DFT results

Compound & System & Method & Remark & Energy gain on adsorption of an isolated atom, E(slab) + E(free atom) − E(adatom/slab) [eV] \\
\hline
one adsorbed Re atom on the bare (110) surface of InP & with any surface reaction taken into account & r2SCAN+rVV10 & this method missed its lab check; it reacts with the surface, and a lower structure may well be missing & 4.57 \\